Ta at the Σ27 (115)[1-10] symmetric tilt grain boundary in fcc Cu, substituting for Cu, 1.0 solute atoms per nm² | PBEsol + Landauer transport (remark: the same calculation in r2SCAN missed its lab check on pure metals' clean boundaries; may depend on the cell's size; may not be converged; the boundary changed form in its last relaxation) | additional specific resistance due to the solute 0.22 fΩ m² | resistance-area product 0.342 fΩ m² | mean reflection coefficient for electrons 27.9 % | Landauer conductance divided by cross-sectional area 0.8168 ×10¹⁵ S/m²
bixbyite In$_2$O$_3$, Se$_{\mathrm{O}}$ center, charge +1, spin 1/2, about C1 symmetry, nucleus: O with 4 In at 2.22 to 2.49 Å and 1 Se at 2.36 Å, 2.36 Å from the atom with the most spin | PBEsol on HSE06 geometries (remark: this charge is never the stable one) | isotropic hyperfine interaction with the oxygen-17 nucleus -85.2 MHz | A$_{dip}$(¹⁷O) (A∥ = A$_{iso}$ + 2A_dip) -48.1 MHz | oxygen-17 quadrupole coupling constant (QCC) -3.98 MHz | ∫(ρ↑ − ρ↓) dV over the atom's Voronoi cell 0.310 electrons